Computed values

1. ZrNbGe (Pnma), (101) surface: r2SCAN meta-GGA γ_surf 2.09 J m-2
2. CoAl3O6 (P2, no. 3): r2SCAN meta-GGA D_calc 4.61 g/cm3, E_compound − E_competing phases 21 meV atom⁻¹, atomisation energy per atom 6.05 eV/atom
3. indium(I) bromide (InBr) (Cmcm, no. 63), (131)-oriented surface: r2SCAN+rVV10 γ_surf 0.25 J m-2
4. Si in Ge(001) under +1.5% strain exposed to I at Δμ_I = −0.4 eV: r2SCAN meta-GGA surface free energy 0.687 J m-2, average surface stress -0.369 N/m, distance to the nearest phase boundary 0.32 eV, segregation energy E_seg -0.103 eV
5. CdTaAsO6 (P312, no. 149): HSE06 hybrid DFT theoretical minimum direct band gap 4.20 eV
6. CuGaS2-based alloy (CuAlS2 fraction: 39%, dopant: Zn, doping level: 10^16/cm³, growth temp.: 950 °C, anion share: 1, Cu share: 1): our DFT code (r2SCAN) log10 p (cm^-3) 21.07, log₁₀ of the concentration of compensating charges in cm⁻³ 16.77, solute supersaturation Δμ -1.31 eV
7. ZB-BN of thickness 10 µm with 1 × 10¹⁶ dopants per cm³: Quantum ESPRESSO (PBE) (remark: an upper limit) log10 of the tunneling current at the breakdown voltage -20 A/cm²
8. HfO2: monoclinic HfO2 with 1 O and 4 H added, in charge state +2, structure 0f581f: r2SCAN meta-GGA net change in energy since the start -0.62 eV
9. USn2Sb (P4/mmm): r2SCAN meta-GGA magnetic moment 0.00 μB/atom
10. NpCu4Al8 (I4/mmm, no. 139): r2SCAN meta-GGA volume 15.0 Å³/atom
11. NaGe2N3 (Cmc21): an optimally tuned hybrid with spin-orbit coupling theoretical bandgap energy 4.51 eV
12. full-Heusler Co2HfSi: r2SCAN meta-GGA D_calc 10.39 g/cm3, E_compound − E_competing phases 70 meV atom⁻¹, atomisation energy per atom 5.69 eV/atom, total DOS at the Fermi energy 0.17 per eV per atom
13. PuZrSb (I4/mmm): r2SCAN+rVV10 magnetic moment 2.08 μB/atom
14. TlSbF6 (R-3): HSE06 hybrid DFT theoretical minimum direct band gap 5.54 eV
15. BP doped to 10^17.11 cm⁻³ with carbon and heat-treated at 700 °C following growth at 1050 °C in 10^−1 bar of hydrogen with the anion chemical potential a fraction 0 of the way from the anion-poor to the anion-rich limit: HSE (25% exact exchange, 33% in cubic BN) EA − EV 0.0663 eV
16. LaOsSi (P4/nmm, no. 129): r2SCAN meta-GGA volume 21.8 Å³/atom